First-principles data

Zn₃BiI₃ (Pm, monoclinic) | PET-OMAD-S (machine-learned potential) | formation energy from the elements: -0.37 eV/atom
WVN (P3m1, trigonal) | DFT-PBEsol | formation energy from the elements: -0.57 eV/atom
ZnCu₃O₄ (Pmm2, orthorhombic) | rVV10 (remark: doubtful; without LO-TO splitting) | highest Γ-point phonon frequency: 527 cm-1
Al₂Si₂SO₅ (Cm, monoclinic) | DFT-HSE06 | formation energy from the elements: -2.41 eV/atom
LaScIn₂O₆ (R3̄, rhombohedral), keeping the LaAlIn₂O₆ lattice | optPBE-vdW (remark: without LO-TO splitting) | highest Γ-point phonon frequency: 642 cm-1
LiCu₂VSe₄ (P4̄2m, tetragonal) | HISS+SOC (remark: doubtful) | mh* (harmonic average over directions): 0.622 m0
wurtz-stannite MgCu₂SiSe₄, uniaxial [010] strain of +1.2% | DFT-PBEsol | lowest optical-branch frequency at the BZ center (negative for an imaginary mode): 40.91 cm-1
CdHg3Te4 (R3m), at 0.5 GPa | Stillinger-Weber (force field) | average volume per atom: 33.4 Å³/atom
Y₂ScInN₄ (P4mm, tetragonal), (001)-plane biaxial strain: +1% | SCAN0 | calculated band gap Eg: 2.48 eV
GaNbO₄ (I4̄, tetragonal), uniaxial [110] strain of +1% | DFT-PBEsol | lattice parameter along the a axis: 5.981 Å | unit-cell parameter c: 8.396 Å | ρ: 2.506 g cm⁻³ | mean nearest-neighbor separation: 1.823 Å | shortest O nearest-neighbour distance: 1.822 Å | distance from O to its farthest first-shell neighbor: 1.832 Å
Cs₂MoCl₅ (P4/mmm, tetragonal) | DFT-HSE06 (remark: not the ground state) | net magnetic moment μ: 0.38 μB per atom
In3GaTe4 (Cmcm) | SevenNet-0 (machine-learned potential) | formation energy from the elements: -0.32 eV/atom